Calculated properties

a substrate-free TiO2 film (tetragonal rutile, P42/mnm) with (110) orientation and 6 layers of cations (La-doped on Ti sites in a 2×1 cell, 2 La and 1 O vacancy per 38 Å² cell, bare, dopants in the middle layers) was studied in one-shot HSE06 on r²SCAN+rVV10 orbitals and geometries (remark: not checked against measurements), where its solution energy (taking up hexagonal La2O3 and giving off rutile TiO2) equals 0.373 eV per La. a substrate-free Hf0.5Zr0.5O2 film 6 cation layers thick, cut parallel to the (-111) plane of the monoclinic P21/c crystal (Hf and Zr in alternate planes, with 2 H2O taken up on each face, doped with 1 La for Hf and 1 interstitial H per 44 Å² cell, dopants in the outermost cation layer at the face with the higher vacuum level before doping) was studied in PBEsol on r²SCAN+rVV10 geometries (remark: not checked against measurements), where its solution energy (taking up hexagonal La2O3 and H2O and giving off monoclinic HfO2) equals -0.632 eV per La. a Pca2_1 ZrO2 (111) slab in vacuum (6 cation layers) (c-polarized, +P face with 1 extra OH⁻ and −P face with 1 extra H⁺, doped 2 La for Zr with 1 O vacancy per 46 Å² cell, dopants at the −P surface) was studied in LDA on r²SCAN+rVV10 geometries (remark: not checked against measurements; includes a lasting rearrangement of the host), where its solution energy (taking up hexagonal La2O3 and giving off monoclinic ZrO2) equals -0.823 eV per La.